Computed values

formula & case & functional & remark & Ea for domain-wall motion past the defect (overall, easy direction) [eV] & overall energy barrier for the domain wall to pass the defect, harder direction [eV] & DW migration barrier, defect-free, same wall area [eV] \\
\hline
wurtzite ZnO with Mg on an Zn site paired with a vacant O site at the 180° domain wall on (21-30) & IDB* wall with one kink per 2.5 unit cells, moving by kink propagation, q = 0, defect sites (0.333, 0.667, 0) and (-0.333, 0.333, 0) in the non-polar parent cell, wall area per defect 89 Å² & HSE06 on r2SCAN+rVV10 geometries & not checked against measurements & 0.640 & 0.640 & 0.486 \\